Calculated properties

Compound & Space group & Theory & min. optical phonon freq. (Γ point) [1/cm] & Highest zone-centre vibrational frequency including the LO shift [1/cm] & Mean polar phonon frequency [1/cm] \\
\hline
Ba2CaBr3Cl3 & P-62m & r2SCAN+rVV10 & 54 & 236 & 91 \\